Calculated properties

[DFT (r2SCAN)] Ti3PdAl4 (P4/mmm, #123): RMS Fermi velocity v_F,rms = 3.92 10⁵ m/s, plasma frequency ω_p along a = 4.04 eV, plasma frequency for light polarized along b = 4.04 eV, plasma frequency along the c axis = 3.70 eV
[hybrid DFT (HSE06)] Cd3Te2S (Imm2, #44): theoretical energy band gap = 1.4 eV
[r²SCAN+rVV10] Ag16RhSn7Te8S16 (P1): shear modulus μ = 12 GPa, Young's modulus = 33 GPa
[DFT (r2SCAN)] Ba2CuIrO6 (I4/m, #87): atomic volume = 13 Å³ per atom
[r²SCAN+U] GaVMoO7 (P-1): formation energy of a surface O vacancy = 3.83 eV
[r²SCAN+U] Na2CrO4 (Cmcm, #63): net spin moment = 0.0 μB/atom
[r²SCAN+rVV10] Hf2N2S (P-3m1), (0001) surface: ionisation energy = 6.8 eV
[DFT (r2SCAN)] La2Pd4GaGe3 (P-4m2): atomic volume = 19 Å³ per atom